Simulation summary

When a silver-for-gallium substitution (Ag<sub>Ga</sub>) in GaP is calculated with r2SCAN, the distance from the Ag atom to its nearest neighbour, P (charge 0) is 2.41 Å, the displacement of the Ag atom from the lattice site (charge 0) is 0.05 Å, the distance from the Ag atom to its nearest neighbour, P (charge -1) is 2.40 Å, the displacement of the Ag atom from the lattice site (charge -1) is 0.03 Å, the distance from the Ag atom to its nearest neighbour, P (charge -2) is 2.39 Å and the displacement of the Ag atom from the lattice site (charge -2) is 0.03 Å.